DFT results

KCeGeS4 [P21]
functional: r²SCAN+rVV10
Ge NQCC (absolute value): 13.3 MHz
highest-frequency Ge NQR line: 2.16 MHz

CaPd4In6 [I-42m, tetragonal]
functional: r²SCAN
Pd NQCC (absolute value): 71.8 MHz
highest-frequency Pd NQR line: 19.9 MHz

BaSrSiSe4 [P21/m, monoclinic]
functional: r²SCAN+rVV10
Sr NQCC (absolute value): 17.8 MHz
highest-frequency Sr NQR line: 2.83 MHz
EFG V_zz (Si): -0.62 ×10²¹ V/m²
quadrupole asymmetry parameter for silicon: 0.92

Ti2Ni2Ir2ZnAl [P-4m2, tetragonal]
functional: r²SCAN
Zn NQCC (absolute value): 0.548 MHz
highest-frequency Zn NQR line: 0.164 MHz
EFG V_zz (Al): 0.51 ×10²¹ V/m²
quadrupole asymmetry parameter for aluminum: 0.00
Al NQCC (absolute value): 1.80 MHz
highest-frequency Al NQR line: 0.541 MHz